First-principles data

compound, space group, case, functional, result
GaAlAg2O4, "P-3m1, no. 164", "superlattice, 1/1 stacking", OFR2, formation energy -1.69 eV atom⁻¹
SnAsSe3, -, sheet, DFT (r2SCAN), E_vac − E_F 5.14 eV
CuZr2AsP, "P3m1, no. 156", "superlattice, 4/4 stacking", hybrid DFT (HSE06), average volume per atom 17.1 Å³/atom
AlGaSeS, -, sheet, HSE06+D3, calculated minimum vertical band gap 3.487 eV
Ni6SiGe, Fm-3m, 1 + 1 superlattice, RPA@r2SCAN, formation energy -0.30 eV atom⁻¹
WReTe4, "P-6m2, no. 187", "superlattice, 1/1 stacking", r2SCAN+rVV10, formation energy 0.04 eV atom⁻¹
BiAgSr, "P63mc, no. 186", -, hybrid DFT (HSE06), calculated band gap 0.00 eV
Sc3Ru2Fe, P4/mmm, -, HISS, calculated band gap 0.00 eV